First-principles data

At the PET-OMat-S (machine-learned potential) level, the manganese cobalt aluminum antimonide Mn3Co6Al2Sb in No. 164 shows a formation energy of -0.3 eV atom⁻¹.
According to PBEsol, carrollite (Co2CuS4) ((001) biaxial strain, ε = -0.8%) has a density of states within about 0.4 eV of the Fermi energy of 0.502 states/eV per atom.
At the PBEsol level, beta-N2SZr2 shows a formation energy of -1.8 eV atom⁻¹.
At the PBE level, the Mn-Pt-Zn compound Mn3PtZn4 in No. 65 (AFM stacking of FM (100) layers) shows a total magnetic moment per atom of 0.0 μB per atom.
At the PBE level, ordered Mg0.75Zn0.25O in No. 156 ((11-20) biaxial strain, ε = +1.5%) shows an average electron effective mass of 0.29 m_e.
According to PBE+U, the scandium nickel oxide ScNiO3 in No. 99 (in the ScFeO3 lattice) has a total magnetic moment per atom of 0.2 μB per atom.
According to LDA, ordered MoS1.5Se0.5 in No. 156 (+0.5% [11-20] uniaxial strain) has an atomic volume of 18 Å³ per atom.
According to r2SCAN+D3(BJ), the gallium sulfide GaS in No. 187 has a theoretical smallest direct gap of 2.207 eV. Measurements on GaS (phase not stated) find a smallest direct gap of 3.05 eV (single crystal, 77 K).
According to PET-OMat-S (machine-learned potential), BN2Sc in No. 160 has a formation energy of -0.7 eV atom⁻¹.
At the MACE-MPA-0 (machine-learned potential) level, Pt6AgIn in P4/mmm (-1% biaxial strain in the (110) plane) shows a strain energy of 2.492 meV atom⁻¹ and an average in-plane normal stress (+ tensile, − compressive) of -2.438 GPa.
According to r2SCAN, Sc4AlN5 in I4/mmm (remark: without LO-TO splitting) has a maximum zone-center phonon frequency (no LO-TO splitting) of 792 1/cm.
According to LAK, GeO7SnY2 in No. 8 ((010) biaxial strain, ε = -2.25%) (remark: doubtful: it includes the strain energy of another functional's geometry) has a strain energy of 8.578 meV atom⁻¹.